Simulation summary

[r²SCAN] rhombohedral BRe3 in R-3c, (11-23) facet: work function = 5.18 eV
[GGA-PBEsol] tetragonal Ca2CoN2Ni in P4_2/mnm, (001) facet: work function = 1.87 eV
[r²SCAN] hexagonal CoGeNi in P6_3/mmc, (11-24) facet: work function = 4.68 eV
[r²SCAN] cubic CrTe in F-43m, (100) facet: work function = 4.98 eV